intermetallic ZrTi₃ in Cmcm, no. 63 / r2SCAN meta-GGA / reflectance at a wavelength of 450 nm 58 % / reflectance at a wavelength of 550 nm 62 % / reflectance at a wavelength of 633 nm 61 % / reflectance at a wavelength of 650 nm 61 %
Ca2HfPt7As3 in I-4m2 / r2SCAN meta-GGA / reflectance at a wavelength of 450 nm 48 % / reflectance at a wavelength of 550 nm 52 % / reflectance at a wavelength of 633 nm 52 % / reflectance at a wavelength of 650 nm 53 %
Ag6ZnAl in P4/mmm / r2SCAN meta-GGA / reflectance at a wavelength of 450 nm 66 % / reflectance at a wavelength of 550 nm 78 % / reflectance at a wavelength of 633 nm 78 % / reflectance at a wavelength of 650 nm 81 %
intermetallic Zr₂Pd₃Au₄ in C2/m, no. 12 / r2SCAN meta-GGA / reflectance at a wavelength of 450 nm 51 % / reflectance at a wavelength of 550 nm 49 % / reflectance at a wavelength of 633 nm 50 % / reflectance at a wavelength of 650 nm 51 %
intermetallic NbRh₅Zn₄ in P4/mmm, no. 123 / r2SCAN meta-GGA / reflectance at a wavelength of 450 nm 50 % / reflectance at a wavelength of 550 nm 53 % / reflectance at a wavelength of 633 nm 52 % / reflectance at a wavelength of 650 nm 53 %
La₃CTe₂ in C2/c, no. 15 / r2SCAN+rVV10 / reflectance at a wavelength of 450 nm 30 % / reflectance at a wavelength of 550 nm 32 % / reflectance at a wavelength of 633 nm 33 % / reflectance at a wavelength of 650 nm 33 %
Cu2AsS3 in Cmc21 / r2SCAN meta-GGA / reflectance at a wavelength of 450 nm 29 % / reflectance at a wavelength of 550 nm 24 % / reflectance at a wavelength of 633 nm 17 % / reflectance at a wavelength of 650 nm 18 %
YTiNi2 in P4/mmm / r2SCAN meta-GGA / reflectance at a wavelength of 450 nm 42 % / reflectance at a wavelength of 550 nm 50 % / reflectance at a wavelength of 633 nm 53 % / reflectance at a wavelength of 650 nm 53 %